Q: What does r2SCAN meta-GGA give for tetragonal Ca2YPt7P3 (space group I-4m2)?
A: The D(EF) is 0.31 per eV per atom.

Q: What does r2SCAN+rVV10 shifted to the HSE06 gap give for rhombohedral SrReCl6 (space group R-3)?
A: The refractive index perpendicular to the c axis at 589 nm is 1.98 and the refractive index at 589 nm for light polarized along c is 1.99.

Task: estimate the r2SCAN meta-GGA result for trigonal AgBiTeO6 (space group P-31c).
Answer: stiffness coefficient c11 194 GPa, stiffness coefficient c12 128 GPa, stiffness coefficient c13 44.4 GPa, stiffness coefficient c33 62.5 GPa, stiffness coefficient c44 7.6 GPa and stiffness coefficient c15 -1.3 GPa

Task: estimate the r2SCAN meta-GGA result for hexagonal Hf5Ge3 (space group P63/mcm) (remark: metallic, and in good metals electrons carry most of the heat).
Answer: Wiedemann–Franz electronic thermal conductivity at 300 K 20 W/m·K, bulk/shear modulus ratio 1.72, vl 4.54 km s⁻¹, shear-wave speed cs 2.60 km s⁻¹, average acoustic velocity 2.89 km s⁻¹, θD 322 K and minimum lattice thermal conductivity κ_min 0.76 W/m·K

Q: What does r2SCAN meta-GGA give for hexagonal CaMg14Zr (space group P-6m2)?
A: The free-carrier plasma frequency is 3.41 eV, the square root of the mean-square Fermi velocity is 4.45 ×10⁵ m/s, the electrical resistivity times electron MFP is 20.8 ×10⁻¹⁶ Ω m², the smallest principal plasma frequency is 3.06 eV, the ħω_p (max) is 3.57 eV and the figure of merit ρλ along the optimal transport axis is 19.9 ×10⁻¹⁶ Ω m².

Task: estimate the r2SCAN meta-GGA result for orthorhombic V5Fe6Zn (space group Immm).
Answer: V-3d N(EF) per eV per V atom 0.74, Fe-3d N(EF) per eV per Fe atom 0.94 and Zn-3d N(EF) per eV per Zn atom 0.027

Q: What does r2SCAN meta-GGA give for rhombohedral Bi2ZnPdO6 (space group R3)?
A: The V/N is 12.7 A^3/atom.

Task: estimate the r2SCAN meta-GGA result for AcAuGa6 (space group P4/mmm).
Answer: R at λ = 450 nm 61 %, R at λ = 550 nm 59 %, R at λ = 633 nm 58 % and R at λ = 650 nm 57 %

Q: What does r2SCAN+U give for Sr4FeNbO8 (space group Cmmm)?
A: The compression modulus is 131 GPa.

Task: estimate the r2SCAN meta-GGA result for tetragonal La4SnBi2 (space group I-42d).
Answer: mean La spin magnetic moment including the spin polarization it induces 0.45 μB

Task: estimate the r2SCAN+U result for orthorhombic Ce3O4Br (space group Cmcm).
Answer: me* along a 0.70 m_0, electron mass parallel to the c-axis 1.1 m_0 and electron mass parallel to the b-axis 1.9 m_0

Q: What does r2SCAN meta-GGA give for Nb2Ir2InBi (space group I-42d)?
A: The electron effective mass is 0.34 m_0.

Task: estimate the r2SCAN meta-GGA result for Ca2RuGa2 (space group Immm).
Answer: compression modulus 56 GPa

Q: What does r2SCAN meta-GGA give for hexagonal MgNi4B (space group P6/mmm)?
A: The average Bader charge of Mg is 1.64 e, the average Bader charge of Ni is -0.35 e and the average Bader charge of B is -0.25 e.

Task: estimate the r2SCAN meta-GGA result for tetragonal La2Pt4GeP3 (space group P-4m2).
Answer: germanium 4s occupation number per atom 1.4, EF-referenced center of mass of the occupied Ge 4s partial DOS -8.94 eV, germanium 4p occupation number per atom 2.7, EF-referenced center of mass of the occupied Ge 4p partial DOS -4.02 eV, phosphorus 3p occupation number per atom 3.5 and EF-referenced center of mass of the occupied P 3p partial DOS -4.73 eV

Task: estimate the r2SCAN meta-GGA result for Hf4SnC2Te (space group P-6m2).
Answer: bandwidth of hyperbolic dispersion 0.00 eV and absorptive part ε2 of the interband dielectric function averaged from 800 to 2500 nm 29

Q: What does r2SCAN meta-GGA give for hexagonal CaLaPt4Sn2 (space group P-6m2)?
A: The absolute value of the nuclear quadrupole coupling constant of lanthanum is 41.1 MHz, the highest nuclear quadrupole resonance frequency of lanthanum is 8.81 MHz, the Vzz at the Sn nucleus is 15.5 ×10²¹ V/m² and the EFG asymmetry (Sn) is 0.00.

Q: What does r2SCAN+rVV10 give for monoclinic CsRb2CeCl8 (space group P2/m)?
A: The V/N is 31.0 A^3/atom.

Q: What does r2SCAN meta-GGA give for monoclinic Mg2Ir2Si3 (space group C2/m)?
A: The Vzz at the Mg nucleus is -2.13 ×10²¹ V/m², the EFG asymmetry (Mg) is 0.67, the absolute value of the nuclear quadrupole coupling constant of magnesium is 10.2 MHz and the highest nuclear quadrupole resonance frequency of magnesium is 2.86 MHz.

Q: What does HSE06 hybrid DFT give for monoclinic V3O4F2 (space group P21)?
A: The theoretical Eg^dir is 1.44 eV.

Q: What does r2SCAN meta-GGA give for tetragonal Pt2FeGa (space group I4/mmm)?
A: The V/N is 14.2 A^3/atom.

Task: estimate the r2SCAN meta-GGA result for orthorhombic K4EuSi3O9 (space group Ama2).
Answer: ΔE_hull 0.0 meV per atom, energy of cohesion 5.40 eV atom⁻¹ and ρ_calc 3.43 g/cm^3

Task: estimate the r2SCAN meta-GGA result for orthorhombic Hf3Zr2Sn (space group Cmmm).
Answer: bandwidth of hyperbolic dispersion 0.00 eV and absorptive part ε2 of the interband dielectric function averaged from 800 to 2500 nm 49

Task: estimate the r2SCAN+rVV10 result for SrAg2SiTe4 (space group I222).
Answer: theoretical energy band gap 0.00 eV

Q: What does r2SCAN meta-GGA give for rhombohedral Sc3PdZn8 (space group R3m)?
A: The R at λ = 450 nm is 47 %, the R at λ = 550 nm is 55 %, the R at λ = 633 nm is 60 % and the R at λ = 650 nm is 61 %.

Task: estimate the r2SCAN meta-GGA result for RbCa(CO3)F (space group P-62m).
Answer: density of states effective mass for electrons 0.60 m_0, Nc at 300 K 1.2e+19 per cm³, energy separation between the two lowest conduction bands 0.83 eV, mh 6.5 m_0, hole density-of-states effective mass 7.3 m_0 and hole effective density of states (Nv) at 300 K 5e+20 per cm³

Task: estimate the r2SCAN+rVV10 result for orthorhombic LaCe3O4Br4 (space group Amm2).
Answer: minimum cerium–oxygen bond distance d_min 2.35 Å, minimum lanthanum–oxygen bond distance d_min 2.39 Å and minimum cerium–bromine bond distance d_min 3.25 Å

Task: estimate the r2SCAN+U shifted to the HSE06 gap result for triclinic Fe2B2O5 (space group P-1).
Answer: refractive index extrapolated to infinite wavelength 1.78, high-frequency dielectric constant 3.18, real part of the complex refractive index at 589 nm 1.81, birefringence Δn at long wavelengths 0.093, birefringence value (Δn) at λ = 589 nm 0.097 and Vd 43

Q: What does r2SCAN meta-GGA give for orthorhombic Zr3PtP (space group Cmcm)?
A: The CIELAB lightness is 79, the a* value is 2, the CIE 1976 b* coordinate is 13 and the C* (CIELAB color) is 13.

Q: What does r2SCAN+rVV10 give for monoclinic C5H9ClN6O2 (space group P21)?
A: The ΔE_hull is 369 meV per atom, the energy of cohesion is 4.29 eV atom⁻¹ and the ρ_calc is 1.59 g/cm^3.

Task: estimate the r2SCAN meta-GGA result for cubic Co21B6Sb2 (space group Fm-3m).
Answer: Co-3d N(EF) per eV per Co atom 1.02, B-2p N(EF) per eV per B atom 0.28, Sb-5s N(EF) per eV per Sb atom 0.12 and Sb-5p N(EF) per eV per Sb atom 0.16

Task: estimate the r2SCAN meta-GGA result for Sr2AuGa3Al4 (space group P-4m2).
Answer: Vzz at the Sr nucleus -1.56 ×10²¹ V/m², EFG asymmetry (Sr) 0.64, absolute value of the nuclear quadrupole coupling constant of strontium 11.5 MHz and highest nuclear quadrupole resonance frequency of strontium 1.85 MHz